Computed values

Q: What does r2SCAN meta-GGA give for the neutral hydrogen interstitial in ScAl₅N₆ (P4̄m2) (periodic cell with 48 atoms)?
A: The calculated widest gap in the density of states around EF is 2.807 eV and the calculated energy of the lowest unoccupied state relative to the highest occupied state is 0.000 eV.